non-crystalline In–Ga–Zn oxide with [In]:[Ga]:[Zn] = 2:3:1, O vacancy holding one H (charge -1; with two electrons trapped on metals); r2SCAN meta-GGA (remark: not checked against measurements; a learned potential made the glass; with the core hole its sign may differ; some sites may ionize in a larger cell; some sites aren't minima in HSE06; some sites include a lasting rearrangement of the glass; most sites are probably less stable than at charge +1); initial-state O 1s ΔBE scatter (1σ) among 30 sites, each averaged over O within 4 Å of the defect, relative to the same atoms without the defect: 0.10 eV
amorphous In-Ga-Zn oxide (In:Ga:Zn = 1:1:4), O vacancy (charge +2); r2SCAN meta-GGA (remark: not checked against measurements; a learned potential made the glass; with the core hole its sign may differ; some sites include a lasting rearrangement of the glass); initial-state O 1s ΔBE scatter (1σ) among 24 sites, each averaged over O within 4 Å of the defect, relative to the same atoms without the defect: 0.13 eV
non-crystalline In–Ga–Zn oxide with [In]:[Ga]:[Zn] = 1:3:6, O vacancy (charge +2); r2SCAN meta-GGA (remark: not checked against measurements; a learned potential made the glass; with the core hole its sign may differ; some sites aren't minima in HSE06; most sites include a lasting rearrangement of the glass); initial-state O 1s ΔBE scatter (1σ) among 37 sites, each averaged over O within 4 Å of the defect, relative to the same atoms without the defect: 0.15 eV